Relaxed structures from a DFT study of an O vacancy near the interface of monoclinic HfO2(001) on amorphous SiO2

They can include metastable forms and reference structures, such as a clean host or a free molecule. Learned potentials proposed many of the starting structures, and made any amorphous part.

A reaction's end (H3Hf50NO177Si39), relaxed in r2SCAN:
270
Lattice="11.4649 0 0 0.1224 11.5557 0 0 0 26.6217" pbc="T T T"
O 10.503 1.815 0.114
O 0.51 4.07 0.07
O 2.887 8.634 0.092
O 7.938 8.798 0.088
O 3.453 11.317 0.076
O 1.177 6.724 0.223
O 6.193 4.158 0.306
O 2.791 2.294 0.502
O 9.634 5.321 0.492
O 0.597 9.307 0.512
O 7.468 0.238 0.623
Hf 5.696 11.392 0.67
O 5.458 7.008 0.759
Hf 3.549 6.778 0.974
Hf 10.001 9.013 0.972
Hf 0.792 2.235 1.226
Hf 7.79 4.489 1.255
Hf 9.136 0.78 1.406
Hf 4.752 3.191 1.378
Hf 2.419 10.1 1.544
Hf 0.134 5.582 1.587
Hf 6.83 7.982 1.673
O 1.203 0.313 1.767
O 8.332 2.683 1.815
O 3.635 4.894 1.758
O 5.869 9.727 1.884
O 10.638 7.354 2
O 5.491 1.45 2.361
O 10.146 10.689 2.401
O 0.927 3.777 2.548
O 7.761 6.171 2.468
O 3.304 8.36 2.57
O 10.831 1.751 2.743
O 8.622 8.676 2.719
O 6.313 4.024 2.828
O 1.695 6.275 2.818
O 3.873 10.973 2.77
O 3.56 2.857 3.221
O 10.324 5.117 3.222
O 8.157 0.563 3.287
O 1.263 9.743 3.27
O 5.9 7.587 3.496
Hf 0.235 0.01 3.654
Hf 7.166 2.302 3.691
Hf 2.643 4.623 3.697
Hf 9.508 6.983 3.712
Hf 4.857 9.363 3.746
Hf 3.995 1.063 4.021
Hf 1.792 7.942 4.13
Hf 8.688 10.309 4.098
Hf 10.878 3.362 4.157
Hf 6.336 5.698 4.176
O 1.957 0.802 4.403
O 8.874 3.048 4.513
O 4.34 5.401 4.481
O 6.674 10.04 4.46
O 11.245 7.567 4.564
O 5.886 1.33 5.035
O 10.569 10.566 5.047
O 1.329 3.654 5.098
O 8.241 5.946 5.118
O 3.669 8.266 5.159
O 11.171 1.487 5.334
O 4.395 10.744 5.343
O 6.624 3.802 5.391
O 2.085 6.1 5.419
O 8.97 8.406 5.374
O 3.618 2.074 5.895
O 1.385 8.995 5.915
O 8.302 11.323 5.924
O 10.521 4.408 5.958
O 5.979 6.619 6.053
Hf 1.614 1.764 6.281
Hf 10.874 8.645 6.343
Hf 6.303 10.986 6.295
Hf 8.502 4.082 6.352
Hf 3.949 6.386 6.381
Hf 9.926 0.44 6.709
Hf 5.337 2.773 6.713
Hf 3.131 9.677 6.74
Hf 0.794 5.091 6.787
Hf 7.723 7.37 6.792
O 2.166 11.473 7.036
O 9.002 2.265 7.138
O 4.4 4.566 7.145
O 6.753 9.156 7.113
O 11.343 6.887 7.239
O 10.909 10.305 7.645
O 6.24 1.078 7.657
O 1.677 3.384 7.704
O 8.601 5.684 7.771
O 4.034 7.989 7.768
O 0.127 1.322 7.934
O 4.811 10.55 7.928
O 7.045 3.657 8
O 2.475 5.951 8.047
O 9.378 8.225 8.038
O 8.846 0.107 8.519
O 4.299 2.461 8.529
O 2.027 9.326 8.498
O 11.178 4.744 8.626
O 6.687 7.063 8.685
Hf 7.946 1.906 8.91
Hf 5.698 8.842 8.947
Hf 1.117 11.145 8.872
Hf 3.361 4.247 8.977
Hf 10.262 6.556 9.08
Hf 4.747 0.633 9.282
Hf 0.19 2.926 9.361
Hf 7.129 5.24 9.437
Hf 9.411 9.862 9.363
Hf 2.52 7.597 9.46
O 2.75 0.271 9.662
O 7.43 9.542 9.763
O 9.669 2.465 9.884
O 5.127 4.92 9.888
O 0.556 7.152 9.928
O 11.286 10.154 10.21
O 6.628 0.877 10.258
O 2.053 3.215 10.286
O 8.993 5.411 10.396
O 4.458 7.775 10.391
O 0.492 1.022 10.498
O 7.365 3.335 10.534
O 5.181 10.278 10.508
O 2.865 5.648 10.642
O 9.714 7.96 10.743
O 4.363 1.698 11.05
O 2.139 8.926 11.094
O 9.011 11.018 11.135
O 11.294 3.904 11.26
Hf 2.354 1.278 11.49
O 6.744 6.182 11.542
Hf 9.258 3.69 11.588
Hf 7.111 10.509 11.611
Hf 4.735 5.977 11.652
Hf 0.123 8.341 11.708
Hf 10.666 0.056 11.834
Hf 6.161 2.259 11.792
Hf 3.877 9.541 11.887
Hf 1.592 4.649 12.026
O 3.132 11.245 12.369
O 5.041 3.9 12.545
Hf 8.417 7.077 12.455
O 7.623 8.843 12.461
O 1.473 6.969 12.55
O 11.094 9.947 12.735
O 2.576 2.965 12.819
O 7.239 0.75 12.876
O 9.686 1.701 12.851
O 0.832 0.841 13.018
O 7.653 3.153 13.038
O 4.033 7.798 12.995
O 9.42 4.995 13.094
O 5.53 10.54 13.078
O 10.482 7.163 13.218
O 3.303 5.493 13.285
O 4.755 1.604 13.622
Si 4.012 3.119 13.564
Si 2.723 6.991 13.579
Si 8.272 1.786 13.654
O 0.535 4.868 13.653
Si 10.646 5.662 13.945
Si 5.054 0.055 14.237
O 1.667 10.035 14.228
Si 0.914 0.008 14.399
O 7.986 6.86 14.415
H 8.261 10.1 14.849
O 2.278 7.584 15.023
H 11.165 11.546 14.969
O 3.845 3.533 15.073
N 9.183 10.45 15.076
O 4.074 10.884 15.147
O 8.193 1.808 15.289
O 6.177 0.337 15.353
H 9.113 11.409 15.382
O 10.5 5.466 15.543
Si 1.539 8.974 15.456
O 1.839 0.675 15.576
O 11.444 8.757 15.724
Si 8.016 7.097 15.999
Si 6.863 1.486 16.237
Si 10.041 9.452 16.169
Si 2.988 11.183 16.295
O 5.953 2.822 16.463
Si 4.533 3.643 16.517
O 6.559 7.565 16.488
O 9.058 8.235 16.473
O 2.28 9.761 16.683
O 4.624 5.231 16.79
O 8.495 5.872 16.986
Si 10.079 5.527 17.103
O 10.4 10.311 17.495
O 3.496 0.345 17.586
O 3.491 3.001 17.564
O 7.173 0.803 17.669
O 4.368 7.804 17.663
O 6.334 9.852 17.741
O 11.154 6.582 17.758
Si 5.931 8.286 17.776
O 2.352 6.085 17.919
Si 3.958 6.236 17.89
O 10.184 4.244 18.127
Si 3.088 1.693 18.405
Si 7.018 11.046 18.618
O 1.511 1.655 18.735
Si 0.977 6.374 18.73
Si 10.083 10.577 19.05
O 6.455 7.71 19.211
O 8.467 10.659 19.248
O 4.67 5.758 19.271
O 10.735 0.373 19.468
O 1.22 7.693 19.604
O 3.986 1.721 19.731
Si 10.734 4.235 19.68
O 0.623 5.13 19.703
O 5.937 11.327 19.787
Si 0.423 1.402 19.92
Si 5.939 6.416 20.033
O 10.703 9.399 19.977
O 11.107 2.772 20.213
O 7.177 5.398 20.224
Si 0.683 8.891 20.512
O 1.826 10.052 20.459
Si 4.846 0.723 20.66
O 9.659 4.843 20.73
O 1.237 0.908 21.247
Si 8.214 5.001 21.409
O 5.87 1.635 21.5
O 5.369 6.78 21.509
O 3.853 11.446 21.529
Si 2.251 11.142 21.596
O 5.162 4.126 21.99
O 7.705 3.582 22.063
O 0.534 8.432 22.063
Si 6.229 2.953 22.342
O 8.224 6.193 22.54
Si 4.996 5.633 22.584
O 1.788 10.516 23.039
O 3.518 5.775 23.153
Si 0.769 9.279 23.421
O 6.014 5.772 23.835
O 6.077 2.44 23.882
Si 7.394 6.584 23.901
O 10.816 9.803 23.965
O 7.092 8.14 24.213
O 10.12 0.681 24.332
O 11.176 2.984 24.431
O 1.746 4.543 24.409
O 8.299 10.361 24.482
O 3.551 1.425 24.583
Si 3.227 5.12 24.611
O 1.342 8.339 24.601
O 10.787 5.532 24.749
Si 9.818 10.739 24.802
Si 4.841 2.405 24.903
O 4.2 3.874 24.986
Si 0.333 4.331 25.077
Si 11.081 1.597 25.206
O 8.21 6.016 25.181
Si 7.274 9.372 25.271
O 1.131 1.073 25.645
O 3.432 6.19 25.742
Si 9.713 6.228 25.735
O 5.956 10.18 25.705
Si 2.763 1.09 25.965
O 10.159 7.737 25.989
Si 1.386 8.2 26.203
O 5.252 1.809 26.371
O 9.974 10.751 26.421

A reaction's end (H3Hf50NO177Si39), relaxed in r2SCAN:
270
Lattice="11.4649 0 0 0.1224 11.5557 0 0 0 26.6217" pbc="T T T"
O 10.499 1.819 0.111
O 0.508 4.072 0.066
O 2.879 8.634 0.076
O 7.936 8.801 0.087
O 3.448 11.318 0.071
O 1.169 6.727 0.212
O 6.19 4.159 0.303
O 2.787 2.295 0.499
O 9.635 5.322 0.493
O 0.592 9.31 0.497
O 7.463 0.243 0.621
Hf 5.691 11.394 0.668
O 5.454 7.015 0.754
Hf 3.544 6.782 0.967
Hf 9.998 9.016 0.966
Hf 0.789 2.238 1.221
Hf 7.788 4.492 1.251
Hf 9.132 0.782 1.402
Hf 4.749 3.193 1.374
Hf 2.415 10.1 1.534
Hf 0.134 5.586 1.582
Hf 6.829 7.983 1.669
O 1.2 0.315 1.762
O 8.331 2.687 1.813
O 3.634 4.898 1.754
O 5.872 9.73 1.883
O 10.639 7.359 1.997
O 5.49 1.454 2.359
O 10.145 10.692 2.397
O 0.927 3.781 2.544
O 7.76 6.174 2.464
O 3.303 8.366 2.561
O 10.831 1.754 2.74
O 8.622 8.679 2.716
O 6.313 4.028 2.827
O 1.697 6.28 2.812
O 3.872 10.977 2.761
O 3.559 2.861 3.218
O 10.326 5.122 3.219
O 8.155 0.566 3.283
O 1.261 9.745 3.262
O 5.898 7.589 3.492
Hf 0.236 0.014 3.649
Hf 7.167 2.306 3.688
Hf 2.644 4.628 3.692
Hf 9.51 6.987 3.709
Hf 4.858 9.367 3.739
Hf 3.996 1.066 4.017
Hf 1.792 7.946 4.124
Hf 8.689 10.313 4.094
Hf 10.879 3.366 4.153
Hf 6.338 5.702 4.173
O 1.958 0.806 4.399
O 8.875 3.051 4.512
O 4.341 5.402 4.481
O 6.675 10.043 4.458
O 11.247 7.571 4.561
O 5.887 1.334 5.033
O 10.57 10.571 5.042
O 1.331 3.658 5.095
O 8.243 5.95 5.115
O 3.671 8.27 5.153
O 11.173 1.492 5.33
O 4.396 10.749 5.337
O 6.626 3.806 5.392
O 2.087 6.104 5.416
O 8.973 8.41 5.372
O 3.62 2.079 5.893
O 1.388 9 5.91
O 8.304 11.33 5.919
O 10.524 4.413 5.955
O 5.982 6.624 6.051
Hf 1.616 1.77 6.276
Hf 8.506 4.086 6.35
Hf 10.877 8.649 6.339
Hf 6.305 10.991 6.291
Hf 3.952 6.39 6.378
Hf 9.929 0.445 6.703
Hf 5.339 2.777 6.712
Hf 3.135 9.68 6.734
Hf 0.797 5.096 6.784
Hf 7.725 7.374 6.788
O 2.171 11.477 7.029
O 9.01 2.273 7.142
O 4.407 4.572 7.148
O 6.756 9.16 7.11
O 11.346 6.891 7.237
O 10.912 10.311 7.639
O 6.245 1.085 7.656
O 1.682 3.391 7.703
O 8.604 5.69 7.767
O 4.039 7.992 7.765
O 0.131 1.329 7.929
O 4.816 10.556 7.923
O 7.052 3.663 8.003
O 2.478 5.957 8.046
O 9.381 8.229 8.036
O 8.849 0.111 8.512
O 4.305 2.469 8.531
O 2.034 9.33 8.494
O 11.181 4.75 8.625
O 6.692 7.067 8.687
Hf 7.953 1.911 8.912
Hf 5.703 8.847 8.943
Hf 1.127 11.15 8.861
Hf 3.367 4.255 8.979
Hf 10.262 6.559 9.079
Hf 4.753 0.639 9.28
Hf 0.194 2.934 9.36
Hf 7.137 5.242 9.436
Hf 9.415 9.868 9.357
Hf 2.527 7.6 9.458
O 2.759 0.275 9.657
O 7.435 9.547 9.757
O 9.675 2.455 9.901
O 5.136 4.928 9.895
O 0.558 7.162 9.925
O 11.294 10.164 10.199
O 6.635 0.884 10.257
O 2.057 3.223 10.285
O 8.998 5.405 10.388
O 4.462 7.782 10.393
O 0.51 1.033 10.483
O 7.371 3.342 10.541
O 5.186 10.284 10.501
O 2.871 5.652 10.64
O 9.72 7.961 10.746
O 4.373 1.695 11.054
O 2.139 8.93 11.092
O 9.012 11.033 11.122
O 11.295 3.905 11.262
Hf 2.367 1.276 11.491
Hf 9.256 3.695 11.6
O 6.753 6.197 11.573
Hf 7.109 10.524 11.6
Hf 4.744 5.978 11.658
Hf 0.131 8.345 11.695
Hf 10.67 0.096 11.797
Hf 6.175 2.26 11.803
Hf 3.886 9.539 11.883
Hf 1.598 4.649 12.025
O 3.123 11.234 12.366
O 1.478 6.967 12.535
Hf 8.426 7.099 12.485
O 7.64 8.868 12.46
O 5.051 3.9 12.552
O 11.043 9.965 12.709
O 2.584 2.963 12.818
O 7.243 0.74 12.876
O 9.694 1.689 12.852
O 0.83 0.831 13.008
O 7.678 3.131 13.042
O 4.03 7.802 13
O 9.411 5.025 13.097
O 5.524 10.537 13.072
O 10.504 7.179 13.218
O 3.304 5.496 13.285
O 4.765 1.602 13.622
Si 4.02 3.116 13.568
O 0.531 4.87 13.646
Si 2.717 6.992 13.577
Si 8.287 1.755 13.676
Si 10.65 5.674 13.948
H 9.697 10.041 13.96
Si 5.054 0.05 14.238
O 1.601 10.021 14.235
Si 0.868 0.007 14.401
O 8.061 6.95 14.465
H 8.26 9.923 14.75
N 9.222 10.23 14.839
H 10.979 0.004 14.939
O 2.252 7.579 15.016
O 3.849 3.529 15.076
O 4.042 10.898 15.124
O 8.187 1.809 15.298
O 6.175 0.308 15.358
O 10.515 5.478 15.546
Si 1.509 8.962 15.468
O 1.792 0.659 15.583
O 11.422 8.731 15.785
Si 8.031 7.148 16.058
Si 6.876 1.455 16.237
Si 10.004 9.454 16.151
Si 2.966 11.18 16.285
O 5.948 2.787 16.466
Si 4.542 3.623 16.521
O 6.538 7.542 16.499
O 8.985 8.321 16.653
O 2.275 9.751 16.676
O 4.641 5.21 16.801
O 8.523 5.898 17.001
Si 10.1 5.529 17.11
O 10.304 10.44 17.401
O 3.48 0.339 17.573
O 3.486 2.992 17.562
O 7.166 0.781 17.677
O 4.354 7.784 17.675
O 6.312 9.842 17.746
O 11.179 6.575 17.767
Si 5.914 8.275 17.786
O 2.362 6.046 17.924
Si 3.966 6.21 17.899
O 10.191 4.243 18.13
Si 3.081 1.683 18.401
Si 7.01 11.028 18.625
O 1.504 1.651 18.734
Si 0.996 6.355 18.743
Si 10.068 10.591 18.99
O 6.447 7.706 19.22
O 4.676 5.739 19.283
O 8.459 10.638 19.257
O 10.727 0.365 19.463
O 1.26 7.669 19.618
O 3.982 1.704 19.724
Si 10.735 4.228 19.686
O 0.627 5.116 19.717
O 10.735 9.375 19.838
O 5.933 11.309 19.799
Si 0.414 1.394 19.915
Si 5.941 6.409 20.04
O 11.097 2.762 20.216
O 7.182 5.396 20.231
O 1.827 10.053 20.442
Si 0.684 8.892 20.47
Si 4.841 0.713 20.66
O 9.661 4.838 20.736
O 1.228 0.902 21.242
Si 8.216 4.995 21.416
O 5.863 1.632 21.498
O 5.372 6.778 21.515
O 3.847 11.442 21.532
Si 2.245 11.137 21.587
O 5.162 4.123 21.992
O 0.48 8.466 22.027
O 7.704 3.575 22.065
Si 6.227 2.947 22.34
Si 4.995 5.63 22.587
O 8.224 6.184 22.551
O 1.778 10.507 23.027
O 3.515 5.772 23.15
Si 0.747 9.28 23.4
O 6.009 5.769 23.841
O 6.074 2.437 23.881
Si 7.39 6.58 23.907
O 10.803 9.809 23.964
O 7.09 8.138 24.214
O 10.11 0.686 24.33
O 11.171 2.986 24.428
O 1.74 4.547 24.404
O 8.288 10.366 24.481
O 3.546 1.424 24.58
Si 3.222 5.119 24.607
O 1.323 8.333 24.579
O 10.779 5.532 24.746
Si 9.807 10.745 24.799
Si 4.837 2.403 24.899
O 4.193 3.871 24.985
Si 0.327 4.333 25.073
Si 11.075 1.599 25.203
O 8.202 6.015 25.191
Si 7.268 9.372 25.269
O 1.126 1.075 25.641
O 3.428 6.189 25.737
Si 9.709 6.229 25.735
O 5.95 10.178 25.707
Si 2.758 1.091 25.961
O 10.153 7.739 25.986
Si 1.377 8.201 26.184
O 5.246 1.81 26.369
O 9.966 10.756 26.419

A reaction's end (H3Hf50NO177Si39), relaxed in r2SCAN:
270
Lattice="11.4649 0 0 0.1224 11.5557 0 0 0 26.6217" pbc="T T T"
O 10.505 1.829 0.121
O 0.511 4.084 0.075
O 2.881 8.649 0.085
O 7.936 8.806 0.087
O 3.451 11.331 0.075
O 1.173 6.739 0.224
O 6.197 4.173 0.31
O 2.789 2.308 0.506
O 9.633 5.337 0.491
O 0.593 9.323 0.507
O 7.465 0.25 0.63
Hf 5.694 11.402 0.673
O 5.454 7.024 0.76
Hf 3.544 6.794 0.976
Hf 9.999 9.027 0.974
Hf 0.794 2.25 1.232
Hf 7.793 4.503 1.259
Hf 9.135 0.793 1.413
Hf 4.754 3.207 1.385
Hf 2.417 10.113 1.542
Hf 0.135 5.597 1.59
Hf 6.83 7.994 1.674
O 1.203 0.328 1.771
O 8.333 2.697 1.819
O 3.635 4.91 1.76
O 5.87 9.74 1.886
O 10.639 7.37 2.002
O 5.492 1.465 2.368
O 10.147 10.702 2.406
O 7.761 6.185 2.47
O 0.927 3.792 2.554
O 3.303 8.377 2.566
O 8.622 8.691 2.721
O 10.834 1.765 2.752
O 6.314 4.038 2.832
O 1.697 6.291 2.82
O 3.873 10.989 2.767
O 3.56 2.873 3.226
O 10.325 5.133 3.224
O 8.159 0.579 3.293
O 1.263 9.758 3.269
O 5.9 7.602 3.498
Hf 0.238 0.025 3.66
Hf 7.167 2.317 3.696
Hf 2.644 4.639 3.701
Hf 9.511 6.999 3.715
Hf 4.858 9.379 3.745
Hf 3.996 1.077 4.025
Hf 1.792 7.958 4.131
Hf 8.69 10.324 4.103
Hf 10.88 3.377 4.163
Hf 6.338 5.714 4.179
O 1.959 0.816 4.41
O 8.875 3.067 4.514
O 4.342 5.416 4.484
O 6.675 10.059 4.459
O 11.246 7.583 4.568
O 5.888 1.346 5.04
O 1.333 3.671 5.105
O 8.243 5.963 5.119
O 10.573 10.583 5.054
O 3.668 8.284 5.155
O 11.175 1.504 5.344
O 4.395 10.762 5.34
O 6.625 3.817 5.395
O 2.087 6.117 5.423
O 8.974 8.423 5.376
O 3.621 2.089 5.902
O 1.386 9.016 5.915
O 8.306 11.337 5.93
O 10.524 4.425 5.962
O 5.983 6.634 6.055
Hf 1.617 1.781 6.29
Hf 10.877 8.662 6.348
Hf 6.304 11.007 6.294
Hf 8.504 4.098 6.355
Hf 3.952 6.401 6.383
Hf 9.929 0.456 6.717
Hf 5.339 2.792 6.721
Hf 3.131 9.696 6.739
Hf 0.797 5.107 6.793
Hf 7.728 7.386 6.792
O 2.173 11.494 7.049
O 9 2.279 7.135
O 6.756 9.173 7.107
O 4.4 4.582 7.152
O 11.349 6.905 7.242
O 6.242 1.097 7.661
O 1.682 3.4 7.715
O 10.914 10.321 7.657
O 8.605 5.702 7.77
O 4.036 8.01 7.756
O 4.813 10.572 7.922
O 0.132 1.339 7.952
O 7.048 3.676 8.002
O 9.383 8.245 8.043
O 2.478 5.966 8.054
O 8.853 0.127 8.527
O 4.303 2.481 8.546
O 2.028 9.344 8.5
O 11.185 4.762 8.63
O 6.692 7.083 8.682
Hf 7.951 1.927 8.913
Hf 5.706 8.862 8.935
Hf 1.123 11.164 8.886
Hf 3.362 4.265 8.991
Hf 10.263 6.572 9.085
Hf 4.746 0.648 9.285
Hf 0.201 2.949 9.376
Hf 7.13 5.261 9.439
Hf 9.427 9.884 9.372
Hf 2.519 7.612 9.455
O 2.753 0.275 9.688
O 7.443 9.564 9.76
O 9.675 2.504 9.87
O 5.126 4.94 9.89
O 0.556 7.161 9.937
O 11.3 10.177 10.229
O 6.629 0.902 10.26
O 2.063 3.233 10.306
O 8.989 5.439 10.395
O 4.46 7.798 10.363
O 0.5 1.04 10.53
O 7.365 3.353 10.536
O 5.195 10.304 10.485
O 2.863 5.673 10.663
O 9.719 7.978 10.747
O 4.357 1.681 11.076
O 2.139 8.921 11.096
O 9.027 11.053 11.144
O 11.298 3.939 11.267
Hf 2.355 1.274 11.531
O 6.742 6.206 11.537
Hf 9.255 3.701 11.59
Hf 7.127 10.531 11.603
Hf 4.735 5.997 11.662
Hf 0.12 8.357 11.711
Hf 6.158 2.279 11.793
Hf 3.895 9.555 11.846
Hf 10.681 0.081 11.874
Hf 1.594 4.672 12.047
O 3.047 11.193 12.399
O 5.023 3.92 12.544
Hf 8.412 7.095 12.453
O 7.638 8.87 12.46
O 1.466 7.008 12.595
O 11.046 9.944 12.739
O 9.646 1.783 12.781
O 2.573 2.987 12.839
O 7.239 0.765 12.884
O 4.076 7.811 12.937
O 7.617 3.183 13.047
O 5.519 10.572 13.035
O 0.821 0.916 13.075
O 9.417 5.008 13.095
O 3.304 5.544 13.318
O 10.47 7.183 13.251
O 4.746 1.616 13.626
Si 4.012 3.134 13.577
Si 2.752 7.061 13.574
Si 8.258 1.819 13.655
O 0.527 4.883 13.674
Si 10.633 5.674 13.957
Si 5.058 0.062 14.219
O 7.946 6.848 14.4
O 1.297 10.249 14.517
Si 0.84 0.298 14.575
H 9.929 10.061 14.934
O 2.397 7.806 14.967
H 10.666 1.746 15.143
O 3.849 3.55 15.085
O 4.054 10.867 15.089
N 10.771 0.739 15.173
O 8.15 1.849 15.283
O 6.153 0.336 15.361
O 1.976 0.838 15.624
O 10.471 5.456 15.556
Si 1.566 9.066 15.589
Si 7.97 7.127 15.974
H 10.504 0.435 16.099
O 0.141 8.522 16.078
Si 6.848 1.488 16.236
Si 10.185 9.318 16.154
Si 3.071 11.266 16.299
O 8.981 8.313 16.407
O 5.933 2.821 16.492
Si 4.531 3.668 16.532
O 6.515 7.583 16.474
O 4.623 5.259 16.79
O 2.365 9.871 16.764
O 8.466 5.925 16.985
Si 10.031 5.518 17.112
O 10.286 10.348 17.411
O 3.638 0.427 17.564
O 3.482 3.067 17.598
O 7.177 0.798 17.663
O 4.337 7.814 17.68
O 11.09 6.548 17.816
Si 5.902 8.292 17.776
O 6.306 9.857 17.754
O 2.324 6.089 17.898
Si 3.934 6.243 17.895
O 10.123 4.212 18.109
Si 3.125 1.726 18.409
Si 7.004 11.051 18.616
O 1.54 1.609 18.705
Si 0.952 6.338 18.734
Si 10.057 10.559 18.999
O 6.443 7.698 19.198
O 4.642 5.759 19.277
O 8.452 10.653 19.253
O 10.751 0.337 19.392
O 1.204 7.632 19.642
Si 10.709 4.195 19.653
O 0.618 5.059 19.668
O 3.985 1.756 19.76
O 5.934 11.35 19.789
Si 0.428 1.368 19.873
O 10.705 9.364 19.882
Si 5.926 6.408 20.025
O 11.085 2.724 20.16
O 7.165 5.389 20.214
O 1.814 10.018 20.443
Si 0.661 8.867 20.494
Si 4.837 0.731 20.669
O 9.651 4.813 20.715
O 1.217 0.878 21.213
Si 8.207 4.993 21.398
O 5.854 1.625 21.536
O 5.369 6.779 21.504
O 3.837 11.433 21.506
Si 2.238 11.118 21.572
O 5.159 4.127 21.999
O 7.699 3.577 22.059
O 0.469 8.452 22.053
Si 6.225 2.954 22.355
O 8.222 6.191 22.524
Si 4.996 5.638 22.586
O 1.778 10.505 23.019
O 3.52 5.784 23.156
Si 0.746 9.284 23.414
O 6.019 5.784 23.832
O 6.086 2.458 23.901
Si 7.401 6.593 23.889
O 10.807 9.825 23.974
O 7.101 8.151 24.204
O 10.112 0.701 24.34
O 11.173 3 24.438
O 1.75 4.549 24.414
O 8.291 10.38 24.488
O 3.554 1.443 24.589
Si 3.228 5.133 24.616
O 1.326 8.344 24.592
O 10.797 5.551 24.752
Si 9.809 10.76 24.81
Si 4.844 2.421 24.914
O 4.204 3.89 24.998
Si 0.336 4.345 25.082
Si 11.079 1.613 25.213
O 8.22 6.027 25.166
Si 7.272 9.38 25.27
O 1.131 1.087 25.643
O 3.428 6.208 25.742
Si 9.717 6.243 25.733
O 5.954 10.186 25.709
Si 2.761 1.106 25.968
O 10.159 7.753 25.99
Si 1.379 8.214 26.197
O 5.251 1.823 26.382
O 9.967 10.769 26.428
